Simulation summary

According to r²SCAN, LaRh₂Ge₂ [I4/mmm] (remark: doubtful: it includes the strain energy of another functional's geometry) has a ΔHf of -0.97 eV atom⁻¹.

At the SCAN level, ordered SnS₀.₅Se₁.₅ [C2] (remark: doubtful: it includes the strain energy of another functional's geometry) shows a ΔHf of -0.33 eV atom⁻¹.